Computed values

crystal; space group; method; remark; energy relative to the composition-weighted average of YNi5 and YCo5 in their P6/mmm forms [meV/atom]
Ni2Co3Y; Cmmm; PBEsol; doubtful: the cell and its end members may not have kept one structure; 34.84
YCoNi4; Cmmm; revPBE; doubtful: it includes the strain energy of another functional's geometry; 8.760